Simulation summary

[r²SCAN+rVV10] B8Se12S3I6 (P21/m): mean atomic volume = 28.7 Å³/atom
[r²SCAN+U] NbFeLaNaO6 (P2_1): total magnetic moment per atom = 0.00 μB per atom
[r2SCAN] NaInS2 (R-3m): elastic shear modulus = 33 GPa, Young's modulus of elasticity = 82 GPa
[r²SCAN linear response, Monte Carlo] Cd2CuO2Cl2 (I4/mmm): antiferromagnetic ordering temperature T_N from linear-response exchange parameters = 244 K
[r²SCAN+rVV10] FeOBr (P21/c): total magnetic moment per atom = 0.00 μB per atom
[r2SCAN] FeRbF3 (Pm-3m): calculated VBM–CBM gap = 1.28 eV
[HSE06] PbRbCl3 (P6_3): calculated minimum vertical gap between the valence and conduction bands = 5.03 eV
[r2SCAN] Pa2Ca3Si10 (R-3m): mean atomic volume = 21.6 Å³/atom